DFT results

Formula	Space group	System	Theory	Remark	Work function [eV]
(10-10) Ta₂Fe₃Co surface	#194	8.1 Å thick film	HSE03	-	4.3
(110) TaNbMoMn surface	#216	4.4 Å thick film	r²SCAN	-	4.4
Pd₂Au₄In₃	-	(001)-cut slab, slab thickness of about 8 Å, surface indexed in the ordered cell	sX-LDA	-	4.7
Sr2Mg6Zn3	P-62m	(10-10) surface, 14.7 Å film	HSE12s	-	3.2
(11-20) BaAuO₂ surface	#166	8.4 Å thick film	BEEF-vdW	-	4.7
(10-10) YCoGa surface	#189	6.0 Å thick film	HSE12s	-	3.1
PtCu2Al	I-4m2	(100) surface, 7.5 Å film	HISS	-	4.6
(101) Ni₅Ga₄Al surface	#123	8.5 Å thick film	HSE	-	4.6
La3NiSi3	Imm2	(010) surface, 6.5 Å film	HSE	-	3.6
(11-20) W₄Mo₃ surface	#160	11.1 Å thick film	r²SCAN	-	4.7
(110) LaSc₂Al₃ surface	#123	12.2 Å thick film	mBEEF	-	3.5
(10-10) Co₅Ni surface	#189	11.1 Å thick film	GGA-PBEsol	-	4.5
CaRh2Al2	P4/mbm	(100) surface, 11.1 Å film	WC	-	4.1
(100) NiCu₃ surface	#139	8.9 Å thick film	GGA-PBEsol	-	4.8
SrMgAu5	I-4m2	(100) surface, 7.1 Å film	rev-vdW-DF2	-	4.7
(110) Ti₄Co₅Ag surface	#123	6.3 Å thick film	HSE	-	4.5
(100) La₃Fe₂B₂N₃ surface	#139	7.3 Å thick film	r²SCAN+rVV10	-	2.7
(100) Cs₂TcBr₄I₂ surface	#139	7.8 Å thick film	HSE	-	5.8
(11-20) Co₂PdNi₄ surface	#160	5.0 Å thick film	GGA-PBEsol	-	4.6
TaWS3Te	Cm	sheet, 2 layers	HSE06+D3(BJ)	doubtful	5.9
RhAl2	P-62m	(10-10) surface, 18.4 Å film	r²SCAN	-	4.6
(100) Ba₄Sr₂Ca₃ surface	#12	9.4 Å thick film	HSE	-	2.3
AgS2	Pa-3	(001) surface, 6.1 Å film	HSE	-	5.6
UIrSi3	I4mm	(100) surface, 4.1 Å film	PBEsol+D3(BJ)	-	4.5
(110) Ag₇Cu₃ surface	#123	8.1 Å thick film	optB88-vdW	-	4.4
Pt₄Ni₅	-	(100)-cut slab, approx. thickness: 8 Å, orientation: {110} (parent cubic basis), substitution: Cu for outermost Ni	HSE	doubtful: the cells may be in different spin or electronic states, so their differences needn't come from the stated change	4.7
Mg3YCu3	P63/m	(0001) surface, 10.9 Å film	HSE	-	3.7
ZrAgAl	-	(001)-cut slab, ≈11-Å-thick layer with the outermost Ag substituted by Cu, indices in the ordered crystal's lattice basis	HSE	-	3.8
(001) TaVSi surface	#62	3.9 Å thick film	r²SCAN+SOC	-	4.6
Ta₅W₄Zn	-	(101)-cut slab, approx. thickness: 13 Å, orientation: {510} (parent cubic basis), substitution: Hf for outermost Ta	r²SCAN	-	3.8
(10-11) LaMn₆Sn₄Ge₂ surface	#191	8.1 Å thick film	GGA-PBEsol	-	4.4
HfZrNbS₆	#149	2D slab, 4 monolayers	vdW-DF-cx	-	5.5